First-principles data

| Compound | Symmetry | System | Method | Remark | Result |
|---|---|---|---|---|---|
| cubic Y2CoZn | Fm-3m | cobalt-site copper, 1 out of 8 | r2SCAN | - | density of states within about 0.4 eV of the Fermi level 0.663 states/eV per atom |
| monoclinic Pt4Pd3Ni | C2/m | neutral platinum vacancy defect (next to 3 Ni, 5 Pd and 4 Pt), supercell size: 32 atoms | PBEsol | - | density of states within about 0.4 eV of the Fermi level 1.505 states/eV per atom; spin polarisation near the Fermi level -17.46 %; net spin moment of the cell 7.254 μB; largest spin moment on one atom 0.826 μB |
| trigonal Ge2Si5C | P3m1 | - | PBEsol | - | density of states within about 0.4 eV of the Fermi level 0.107 states/eV per atom |
| MgIn2Bi | P4/mmm | neutral C interstitial, 32-atom cell | r2SCAN | - | density of states within about 0.4 eV of the Fermi level 0.388 states/eV per atom |
| monoclinic Si6C5Ge | Pm | carbon-site phosphorus (site 5 of 5), 20% P doping | rMS-RPBEl | - | density of states within about 0.4 eV of the Fermi level 0.131 states/eV per atom |
| tetragonal Be12Nb | I4/mmm | - | SCAN | - | density of states within about 0.4 eV of the Fermi level 0.189 states/eV per atom |
| IrAgCu6 | P4/mmm | neutral Cu-on-Ir antisite, 32-atom cell | PBEsol | - | density of states within about 0.4 eV of the Fermi level 0.509 states/eV per atom |
| rhombohedral Li2NbOsO6 | R-3 | osmium-site tellurium, 1 out of 4 | PBEsol | not the ground state | density of states within about 0.4 eV of the Fermi level 0.257 states/eV per atom; spin polarisation near the Fermi level 0.74 %; net spin moment of the cell 6.994 μB; largest spin moment on one atom 0.959 μB |
| 1T-SiTe2 | - | - | LDA | - | density of states within about 0.4 eV of the Fermi level 0.461 states/eV per atom |
| tetragonal Sc5Ru4Rh | P4/mmm | scandium-site zirconium (site 2 of 3), 1 out of 20 | r²SCAN+SOC | - | density of states within about 0.4 eV of the Fermi level 0.689 states/eV per atom |
| orthorhombic ordered Mg2.5Zn0.5Ag | Pbam | neutral magnesium vacancy defect (next to 4 Ag, 8 Mg and 2 Zn), supercell size: 32 atoms | HISS | - | density of states within about 0.4 eV of the Fermi level 0.250 states/eV per atom |
| tetragonal Mg12In3Bi | P4/mmm | - | vdW-DF3-opt2 | doubtful | density of states within about 0.4 eV of the Fermi level 0.387 states/eV per atom |
| trigonal YScPd | P31m | - | HISS | - | density of states within about 0.4 eV of the Fermi level 0.788 states/eV per atom |
| hexagonal Ti2In | P63/mmc | - | LDA | - | density of states within about 0.4 eV of the Fermi level 1.305 states/eV per atom |
| Cr2AlB2 MAB phase | - | - | rev-vdW-DF2 | - | density of states within about 0.4 eV of the Fermi level 0.605 states/eV per atom |
| monoclinic SrHg2InSb | C2/m | - | HSE06 | - | density of states within about 0.4 eV of the Fermi level 0.189 states/eV per atom |
| hexagonal ScZrPd4Ga2 | P-6m2 | palladium-site silver (next to 3 Ga, 4 Pd, 3 Sc and 1 Zr), 1 out of 16 | r²SCAN+SOC | - | density of states within about 0.4 eV of the Fermi level 0.529 states/eV per atom |
| trigonal Ag2Cu2Al | P3m1 | copper-site gold (site 4 of 4), 25% Au doping | HSE06 | - | density of states within about 0.4 eV of the Fermi level 0.234 states/eV per atom |
| tetragonal Mg2ZnIn8 | P4/mmm | neutral oxygen interstitial defect, supercell size: 33 atoms | N12 | - | density of states within about 0.4 eV of the Fermi level 0.409 states/eV per atom |
| tetragonal Hf3TaRu4 | P4/mmm | hafnium-site manganese (site 2 of 2), 1 out of 12 | PBEsol | - | density of states within about 0.4 eV of the Fermi level 0.468 states/eV per atom; spin polarisation near the Fermi level 2.28 %; net spin moment of the cell 4.973 μB; largest spin moment on one atom 3.874 μB |
| orthorhombic Mg6Ga5Al | Immm | neutral gallium vacancy defect (site 3 of 3), supercell size: 36 atoms | PBEsol | - | density of states within about 0.4 eV of the Fermi level 0.379 states/eV per atom |
| CaCuO2 | P4/mmm | Ta substituting for Cu, 1 in 8 | BEEF-vdW | - | density of states within about 0.4 eV of the Fermi level 0.201 states/eV per atom |
| YZrMo4 | F-43m | Hf substituting for Zr, 1 in 4 | r2SCAN | - | density of states within about 0.4 eV of the Fermi level 0.858 states/eV per atom |
| rhombohedral Y8As4PSe3 | R-3m | neutral arsenic self-interstitial, supercell size: 32 atoms | r²SCAN+D3(BJ)-ATM | - | density of states within about 0.4 eV of the Fermi level 0.253 states/eV per atom |